Within LDA, PtAu in P4/mmm is found to have a cell volume per atom of 16 Å³ per atom.
Within LDA, Au2Cu(0001) surface in P-3m1 (t_film = 13.2 Å) is found to have an E_vac − EF of 5.2 eV.
The (100) surface of Ga5NP3As in Imm2 (5.6 Å film) was studied in PBEsol, where its calculated band-gap energy equals 0.0 eV.
In4Se3S in P21 was studied in PBEsol+D3, where its formation energy equals -0.6 eV/atom.
A neutral tantalum-site vacancy (V_Ta) in TaSiC2 in R3m (supercell size: 28 atoms, reference: pure elements) was studied in PBE (remark: doubtful: it includes the strain energy of another functional's geometry), where its formation energy equals 3.4 eV.
Within PBE, SnGeO4(010) surface in Cmmm (t_film = 6.6 Å) is found to have an average distance from each atom to its closest neighbor of 1.945 Å, a slab thickness between the outermost nuclei of 6.097 Å and a smallest interatomic separation of 1.855 Å.
Within r²SCAN, Sb substituting for Sn in Au5Sn in R32 (1 in 4) (remark: doubtful) is found to have an electronic density of states near the Fermi level (within about 0.4 eV) of 0.248 states/eV per atom.
Within PBEsol, SnSiO4 in Pmn21 is found to have a unit-cell parameter a of 2.963 Å, a b of 9.105 Å, a unit cell dimension c of 4.429 Å, a volumetric mass density of 5.859 g cm⁻³, an average distance from each atom to its closest neighbor of 1.861 Å and a mean nearest-neighbour (NN) distance of tin for a coordination number of 6 of 2.036 Å.
Within r²SCAN, the neutral hydrogen interstitial (H_i) in SnSi5C6 in P3m1 (48-atom simulation cell) is found to have a calculated largest spacing between adjacent energy levels near the Fermi level of 0.992 eV and a calculated gap between the highest occupied and lowest unoccupied levels of 0.000 eV.
Within PET-MAD-S 1.6 (machine-learned potential), MgIn in R-3m is found to have a B0 of 44 GPa.
Hg substituting for Al in AgAlO2 in P63/mmc (under +1% of biaxial strain in the (0001) plane, 25% Hg) was studied in PW91 (remark: doubtful: the moment doesn't fit the electron count, so bands are partly filled on this k-mesh), where its cell spin magnetic moment equals 0.573 μ_B and its largest local spin magnetic moment μ_spin equals 0.199 μ_B.
Within PBE, the (010) surface of NbWSi4 in P21/m (6.9 Å film) is found to have a γ_surf of 2.2 J/m2.
SiGe(100) surface in Pmma (H-passivated thin film, t = 9.9 Å) was studied in HSE06@PBE, where its calculated band-gap energy equals 1.7 eV. As measured, Si0.5Ge0.5 (alloy, amorphous) has an optical gap of 1.43 eV (film, hydrogenated a-Si,Ge:H, about 50 at.% Ge, magnetron sputtered, Tauc plot).
Within SevenNet-0 (machine-learned potential), the (11-20) surface of AuCuSn2 in P-3m1 (6.3 Å film) is found to have a γ_surf of 0.5 J/m2.
VWSi4(100) surface in C2/m (t_film = 7.9 Å) was studied in PBE, where its electronic density of states near the Fermi level (within about 0.2 eV) equals 0.770 states/eV per atom.
SnCaZn2Hf4O12 in Immm was studied in PBEsol, where its calculated band-gap energy equals 3.5 eV.
Within PBE, an aluminum dopant on a silicon site (Al_Si) in K2PbSiTe4 in C2/m (16.7% Al-doped) is found to have an electronic density of states near the Fermi level (within about 0.4 eV) of 0.488 states/eV per atom.
GeSi3 in P3m1 was studied in PBE, where its unit-cell parameter a equals 3.903 Å and its unit cell dimension c equals 19.36 Å.
Within PBEsol, titanium(IV) oxide-II(010) surface in Pbcn (t_film = 5.5 Å) is found to have a γ_surf of 1.0 J/m2. When TiO2 (rutile, P42/mnm) is measured, the mean surface energy is 2.2 J/m² (anhydrous surface).
A 2D sheet of zinc(II) iodide in P42/nmc (1 layer thick) was studied in SevenNet-0+D3(BJ) (machine-learned potential), where its energy of cleavage equals 0.2 J/m2.
Ti3MoN2(010) surface in Imm2 (t_film = 4.1 Å) was studied in r²SCAN, where its calculated band-gap energy equals 0.0 eV.
Na2ClBr in R-3m was studied in LDA, where its calculated largest spacing between adjacent energy levels near the Fermi level equals 4.171 eV and its calculated gap between the highest occupied and lowest unoccupied levels equals 4.171 eV.
Hf substituting for Zr in ZrCl3 in P63/mcm (under +1.6% of biaxial strain in the (0001) plane, 25% Hf) was studied in rev-vdW-DF2, where its unit-cell parameter a equals 6.468 Å, its unit cell dimension c equals 5.990 Å, its mean dopant–neighbour distance over the 6 closest atoms equals 2.510 Å and its relative change in mean atomic volume equals -0.520 %.
Al5P4As in Cm was studied in r²SCAN, where its unit-cell parameter a equals 6.749 Å, its b equals 19.49 Å and its unit cell dimension c equals 3.899 Å.